First-principles data

We ran PBEsol on AlGa$_2$B$_3$N$_2$P$_4$ (Cm) and found that its bulk modulus is 140 GPa.